DFT results

Within transition-state theory on r2SCAN+rVV10, the reaction C2H5S2* → C2H4 + HS* + S* at a full inhibitor layer of 1,2-ethanedithiol (bound by ethanedithiol → C2H5S2* + ½ H2; 3.2 per nm²) on Ru(0001) (clean surface) (1.57 nm² cell) (remark: this method missed its lab check on layers' densities and losses; with estimated vibrations) is found to have an E$_{a}$(forward, 250 °C) in the Arrhenius rate law of 0.26 eV, a log10 A$_{fwd}$ (pre-exponential in s⁻¹, T = 250 °C) of 13.9, a lg(k$_{forward}$/s⁻¹) at 250 °C of 11.4 and a lg(r$_{f}$ / s⁻¹) per site, reverse reaction excluded, T = 250 °C of 11.4.
Within r2SCAN+rVV10, tricarbonyl(trimethylenemethane)ruthenium adsorbed on a full inhibitor layer of butanethiol (bound by BuSH + OH* → C4H9S* + H2O; 3.3 per nm²), less one molecule per cell, on non-crystalline HfO$_{2}$ with 6.7 surface OH groups per square nanometer (1.19 nm² cell) (remark: one patch of a glass that a learned potential made) is found to have a shortest O–Hf distance between the molecule and the surface (O in the molecule, Hf in the surface) of 3.44 angstrom and a Ru height of the precursor above the pristine layer's top heavy atom of 1.2 angstrom.
Within optB88-vdW//r2SCAN+rVV10, the reaction Mo(CO)6 → Mo(CO)5* + CO* at a full inhibitor layer of trimethoxy(phenyl)silane (bound by SiPh(OMe)3 → SiC8H11O2* + CH3O*; 1.1 per nm²) on bare TiN(100) (1.78 nm² cell) (remark: not checked against measurements) is found to have a ΔE$_{rxn}$ (separated reactants → adsorbed products) of -1.83 eV.
Within HSE06-D3(BJ)//r2SCAN+rVV10, the reaction [C6H5O3P]H* + Ru(EtCp)2 → [C6H5O3P]Ru(EtCp)* + EtCpH (Ru(EtCp)2 = bis(ethylcyclopentadienyl)ruthenium) at a full inhibitor layer of phenylphosphonic acid (bound by PhPO3H2 + OH* → PC6H6O3* + H2O; 3.4 per nm²) on amorphous SiO2 with 4.1 OH per nm² (1.45 nm² cell) (remark: not checked against measurements; from a constrained structure, not a true saddle; one patch of a glass that a learned potential made; the slab has a lower form) is found to have a transition-state level, with the zero of energy at the separated reactants of 1.88 eV and an activation barrier from the adsorbed state of 2.64 eV.
Within optB88-vdW//r2SCAN+rVV10, Hf(NO3)4 adsorbed on a full inhibitor layer of aniline (bound by aniline → C6H6N* + ½ H2; 2.7 per nm²) on W(110) (clean surface) (1.48 nm² cell) (remark: not checked against measurements; the adsorbed precursor is ionized, so this holds only at about one per cell) is found to have a molecular adsorption energy, E(surface + molecule) − E(surface) − E(molecule) of -1.43 eV.
Within transition-state theory on rev-vdW-DF2//r2SCAN+rVV10, the reaction MoO2Cl2 → MoO2Cl2 (which only trades Cl with the surface, and is left with no bond to it) on half-monolayer Cl adsorbed in the fourfold hollows of Cu(100) (c(2×2) overlayer) (1.01 nm² cell, gas at 10 Pa) (remark: this method missed its lab check on sticking probabilities; a higher saddle may lie on the way; the saddle may be that of another motion) is found to have an activation energy for reaction out of the adsorbed state from the Arrhenius equation at 250 °C of 0.68 eV, a decadic logarithm of the rate coefficient in s⁻¹ for reaction out of the adsorbed state at 250 °C of 5.0 and a lg(r$_{f}$ / s⁻¹) per site, reverse reaction excluded, T = 250 °C of -4.9.